First-principles data

With RPBE//rev-vdW-DF2, we obtain for the reaction H2O* → OH* + H* on Ru(0001) precovered with 1.9 (MeCp) per nm² (1.59 nm² cell) a transition-state energy relative to the adsorbed reactant of 0.75 eV and a reverse Ea relative to isolated adsorbed products of 1.18 eV.
With rev-vdW-DF2, we obtain for MoOCl3* → MoOCl2* + Cl* on Mo(110) precovered with 10.7 H/nm² (A = 1.12 nm²) (remark: this method missed its lab check on clean surfaces' barriers; it may split as it lands; the barrier may be too low, as DFT didn't follow the whole path) a transition-state energy relative to the adsorbed reactant of 0.27 eV.
With r2SCAN+rVV10//rev-vdW-DF2, we obtain for the reaction Al(N(CH3)2)2(Me-amd)* → Al(N(CH3)2)(Me-amd)* + N(CH3)2* on Al/Ru-terminated RuAl(110) (Me-amd: N,N'-dimethylacetamidinate) (remark: the same calculation in rev-vdW-DF2 missed its lab check; the slab's lower magnetic state isn't used) a transition-state energy relative to the adsorbed reactant of 0.42 eV and a TS energy vs. gas-phase reactant of -2.62 eV.
With RPBE//rev-vdW-DF2, we obtain for the reaction Al(CH3)* → Al* + CH3* on Rh(100) a transition-state energy relative to the adsorbed reactant of 0.97 eV.
With RPBE//rev-vdW-DF2, we obtain for cyclo[CCCH2CH2CH(O)CCH2CH]* + * → cyclo[CCCH2CH2CH(O)CCHCH]* + H* over Ir(100) a transition-state energy relative to the adsorbed reactant of 0.63 eV.